First-principles data

Q: What does HSE06 give for a neutral Si vacancy (V_Si) (site 1 of 3) in trigonal Ta₂TiSi₃C₆ (P3m1) (36 atoms per supercell, pure elements as reference) (remark: doubtful: it includes the strain energy of another functional's geometry)?
A: The formation energy is 6.5 eV.

Task: estimate the HSE06 result for a neutral H interstitial (Hᵢ) in orthorhombic Rb₂Mg₃GeP₄ (C222) (30 atoms per supercell, pure elements as reference) (remark: doubtful: it includes the strain energy of another functional's geometry).
Answer: formation energy 1.0 eV

Task: estimate the HSE06 result for a neutral W-on-Si antisite (site 1 of 2) in WTi2Si2C5 (R3m) (40-atom cell, from the pure elements) (remark: doubtful: it includes the strain energy of another functional's geometry).
Answer: formation energy 1.6 eV

Task: estimate the r2SCAN+SOC result for a neutral Pd antisite on the Sn site (Pd_Sn) (site 2 of 2) in tetragonal intermetallic Pd₁₂Sn₃Bi (P4/mmm) (32 atoms per supercell, pure elements as reference) (remark: doubtful: it includes the strain energy of another functional's geometry).
Answer: formation energy 1.8 eV

Q: What does TM give for a neutral Ge antisite on the Mg site (Ge_Mg) (next to 8 Au and 6 Mg) in tetragonal magnesium gold germanide (Mg₄Au₃Ge) (P4/mmm) (32 atoms per supercell, pure elements as reference) (remark: doubtful: it includes the strain energy of another functional's geometry)?
A: The formation energy is 1.2 eV.

Task: estimate the r2SCAN+rVV10 result for a neutral Fe antisite on the Sn site (Fe_Sn) in cubic intermetallic ZrRuFeSn (F4̄3m) (32 atoms per supercell, pure elements as reference) (remark: doubtful: the cells may be in different spin or electronic states, so their differences needn't come from the stated change).
Answer: formation energy 0.9 eV

Task: estimate the r2SCAN result for a neutral Cr vacancy (V_Cr) (13-fold site) in tetragonal intermetallic Cr₅Ir (P4/mmm) (chromium-rich, 24 atoms/cell) (remark: doubtful).
Answer: formation energy 1.4 eV

Q: What does r2SCAN give for a neutral Te antisite on the Se site (Te_Se) in trigonal ordered ZnSe₀.₅Te₀.₅ (P3m1) (36 atoms per supercell, pure elements as reference)?
A: The formation energy is 0.5 eV.

Q: What does LDA give for a neutral Mg-on-Co antisite in Mg2CoH5 (P4/nmm) (32-atom cell, from the pure elements) (remark: doubtful: it includes the strain energy of another functional's geometry)?
A: The formation energy is 4.0 eV.

Q: What does LDA give for a neutral native Zr interstitial (Zrᵢ) in trigonal sodium zirconium fluoride (Na₂ZrF₆) (P3̄1m) (27 atoms per supercell, pure elements as reference) (remark: doubtful: it includes the strain energy of another functional's geometry)?
A: The formation energy is 3.4 eV.

Task: estimate the HSE06 result for a neutral Zn antisite on the Mg site (Zn_Mg) (next to 3 Ir, 1 Mg and 12 Zn) in trigonal intermetallic Mg₃IrZn₈ (P3m1) (36 atoms per supercell, pure elements as reference) (remark: doubtful: it includes the strain energy of another functional's geometry).
Answer: formation energy 0.7 eV

Q: What does r2SCAN+D3(BJ)-ATM give for a neutral Sc vacancy (site 2 of 4) in Sc5In3N8 (P2/m) (32-atom cell, from the pure elements)?
A: The formation energy is 10.0 eV.